We ran r²SCAN+rVV10 on PtPdSe4 (P21/c) (+3% biaxial strain in the (001) plane) and found that its lowest zone-center optical phonon frequency (negative if imaginary) is 17.21 1/cm.
When Ga₂Co (No. 123) ((110) plane strained biaxially by +2%, remaining dimensions unchanged) is calculated with PBEsol, the electrical resistivity at 300 K is 11.3 μΩ·cm.